crystal, method, remark, result
ZnSe₁₋ₓTeₓ (x = 0.625)–ZnₓMg₁₋ₓSe (x = 0.4375) heterointerface on InP(001), HSE06 + SOC, -, CBO (Zn₀.₄₃₇₅Mg₀.₅₆₂₅Se relative to ZnSe₀.₃₇₅Te₀.₆₂₅) -0.120 eV; VBO (ZnSe₀.₃₇₅Te₀.₆₂₅ relative to Zn₀.₄₃₇₅Mg₀.₅₆₂₅Se) 1.107 eV; calculated Eg(ZnSe₀.₃₇₅Te₀.₆₂₅) 1.857 eV; calculated Eg(Zn₀.₄₃₇₅Mg₀.₅₆₂₅Se) 2.843 eV
HgₓCd₁₋ₓSe (x = 0.4375)–In₀.₈₇₅Al₀.₁₂₅As₀.₆₈₇₅P₀.₃₁₂₅ heterointerface on GaSb(110), HSE06 + SOC, this method failed a lab check: barrier for electrons, CBO (In₀.₈₇₅Al₀.₁₂₅As₀.₆₈₇₅P₀.₃₁₂₅ relative to Hg₀.₄₃₇₅Cd₀.₅₆₂₅Se) 0.271 eV
GaAs₁₋ₓPₓ (x = 0.6875)–InₓAl₁₋ₓAs (x = 0.3125) heterointerface on GaAs(001), HSE06 + SOC, -, CBO (In₀.₃₁₂₅Al₀.₆₈₇₅As relative to GaAs₀.₃₁₂₅P₀.₆₈₇₅) 0.036 eV; VBO (GaAs₀.₃₁₂₅P₀.₆₈₇₅ relative to In₀.₃₁₂₅Al₀.₆₈₇₅As) 0.062 eV; calculated Eg(GaAs₀.₃₁₂₅P₀.₆₈₇₅) 1.656 eV; calculated Eg(In₀.₃₁₂₅Al₀.₆₈₇₅As) 1.754 eV
SrTiO₃–SrZrₓGe₁₋ₓO₃ (x = 0.25) heterointerface on Sr₀.₅Pb₀.₅TiO₃(001), a dielectric-dependent hybrid + SOC, this method failed a lab check: barrier for electrons, CBO (SrZr₀.₂₅Ge₀.₇₅O₃ relative to SrTiO₃) 0.947 eV
GaAs₁₋ₓSbₓ (x = 0.3125)–In₀.₆₂₅Al₀.₃₁₂₅Ga₀.₀₆₂₅As heterointerface on In₀.₈₇₅Al₀.₁₂₅P(001), HSE06 + SOC, -, CBO (In₀.₆₂₅Al₀.₃₁₂₅Ga₀.₀₆₂₅As relative to GaAs₀.₆₈₇₅Sb₀.₃₁₂₅) -0.107 eV; VBO (GaAs₀.₆₈₇₅Sb₀.₃₁₂₅ relative to In₀.₆₂₅Al₀.₃₁₂₅Ga₀.₀₆₂₅As) 0.415 eV; calculated Eg(GaAs₀.₆₈₇₅Sb₀.₃₁₂₅) 0.739 eV; calculated Eg(In₀.₆₂₅Al₀.₃₁₂₅Ga₀.₀₆₂₅As) 1.047 eV
InₓAl₁₋ₓP (x = 0.875)–InP heterointerface on InP(001), HSE06 + SOC, -, CBO (InP relative to In₀.₈₇₅Al₀.₁₂₅P) -0.167 eV; VBO (In₀.₈₇₅Al₀.₁₂₅P relative to InP) -0.022 eV; calculated Eg(In₀.₈₇₅Al₀.₁₂₅P) 1.573 eV; calculated Eg(InP) 1.384 eV
Al₀.₀₆₂₅Ga₀.₉₃₇₅P₀.₅Sb₀.₅–Ge heterointerface on GaAs(110), HSE06 + SOC, this method failed a lab check: barrier for electrons, CBO (Ge relative to Al₀.₀₆₂₅Ga₀.₉₃₇₅P₀.₅Sb₀.₅) -0.112 eV
InAs0.5625P0.4375/In0.875Al0.125As0.4375P0.5625 on InAs0.5625P0.4375(001), HSE06 + SOC, -, CBO (In₀.₈₇₅Al₀.₁₂₅As₀.₄₃₇₅P₀.₅₆₂₅ relative to InAs₀.₅₆₂₅P₀.₄₃₇₅) 0.227 eV; VBO (InAs₀.₅₆₂₅P₀.₄₃₇₅ relative to In₀.₈₇₅Al₀.₁₂₅As₀.₄₃₇₅P₀.₅₆₂₅) 0.060 eV; calculated Eg(InAs₀.₅₆₂₅P₀.₄₃₇₅) 0.741 eV; calculated Eg(In₀.₈₇₅Al₀.₁₂₅As₀.₄₃₇₅P₀.₅₆₂₅) 1.028 eV
In0.1875Al0.8125As/AlAs0.75Sb0.25 on GaAs(001), HSE06 + SOC, -, CBO (AlAs₀.₇₅Sb₀.₂₅ relative to In₀.₁₈₇₅Al₀.₈₁₂₅As) -0.115 eV; VBO (In₀.₁₈₇₅Al₀.₈₁₂₅As relative to AlAs₀.₇₅Sb₀.₂₅) -0.328 eV; calculated Eg(In₀.₁₈₇₅Al₀.₈₁₂₅As) 1.848 eV; calculated Eg(AlAs₀.₇₅Sb₀.₂₅) 1.406 eV
KₓNa₁₋ₓTaO₃ (x = 0.5)–KTaO₃ heterointerface on SrTiO₃(001), a dielectric-dependent hybrid + SOC, this method failed a lab check: barrier for electrons, CBO (KTaO₃ relative to K₀.₅Na₀.₅TaO₃) -0.173 eV
AlₓGa₁₋ₓN (x = 0.3125)–AlN heterointerface on AlN(0001), HSE06 + SOC, -, CBO (AlN relative to Al₀.₃₁₂₅Ga₀.₆₈₇₅N) 1.064 eV; calculated Eg(Al₀.₃₁₂₅Ga₀.₆₈₇₅N) 3.965 eV; calculated Eg(AlN) 5.636 eV
Cd₀.₈₁₂₅Mg₀.₁₈₇₅S₀.₃₇₅Se₀.₆₂₅–ZnₓCd₁₋ₓSe (x = 0.375) heterointerface on ZnTe(110), HSE06 + SOC, -, CBO (Zn₀.₃₇₅Cd₀.₆₂₅Se relative to Cd₀.₈₁₂₅Mg₀.₁₈₇₅S₀.₃₇₅Se₀.₆₂₅) -0.095 eV; VBO (Cd₀.₈₁₂₅Mg₀.₁₈₇₅S₀.₃₇₅Se₀.₆₂₅ relative to Zn₀.₃₇₅Cd₀.₆₂₅Se) -0.299 eV; calculated Eg(Cd₀.₈₁₂₅Mg₀.₁₈₇₅S₀.₃₇₅Se₀.₆₂₅) 1.815 eV; calculated Eg(Zn₀.₃₇₅Cd₀.₆₂₅Se) 1.422 eV
AlₓGa₁₋ₓAs (x = 0.75)–InₓGa₁₋ₓAs (x = 0.0625) heterointerface on GaAs(001), HSE06 + SOC, -, CBO (In₀.₀₆₂₅Ga₀.₉₃₇₅As relative to Al₀.₇₅Ga₀.₂₅As) -0.310 eV; VBO (Al₀.₇₅Ga₀.₂₅As relative to In₀.₀₆₂₅Ga₀.₉₃₇₅As) -0.460 eV; calculated Eg(Al₀.₇₅Ga₀.₂₅As) 1.961 eV; calculated Eg(In₀.₀₆₂₅Ga₀.₉₃₇₅As) 1.191 eV
AlAs–Si₁₋ₓGeₓ (x = 0.90625) heterointerface on GaAs(110), HSE06 + SOC, this method failed a lab check: barrier for electrons, CBO (Si₀.₀₉₃₇₅Ge₀.₉₀₆₂₅ relative to AlAs) -0.007 eV
GaP0.625Sb0.375/In0.125Al0.875As on GaAs(001), HSE06 + SOC, -, CBO (In₀.₁₂₅Al₀.₈₇₅As relative to GaP₀.₆₂₅Sb₀.₃₇₅) -0.227 eV; VBO (GaP₀.₆₂₅Sb₀.₃₇₅ relative to In₀.₁₂₅Al₀.₈₇₅As) 0.713 eV; calculated Eg(GaP₀.₆₂₅Sb₀.₃₇₅) 1.383 eV; calculated Eg(In₀.₁₂₅Al₀.₈₇₅As) 1.869 eV
La₀.₅Bi₀.₅Ga₀.₇₅In₀.₂₅O₃–KTaO₃ heterointerface on La₀.₅Bi₀.₅Ga₀.₇₅In₀.₂₅O₃(001), a dielectric-dependent hybrid + SOC, this method failed a lab check: barrier for electrons, CBO (KTaO₃ relative to La₀.₅Bi₀.₅Ga₀.₇₅In₀.₂₅O₃) -0.970 eV